Compound  Space group  Theory  Volume per atom [A^3/atom]
AlIn2P4Y  I4/mmm  PET-MAD-S 1.6 (machine-learned potential)  21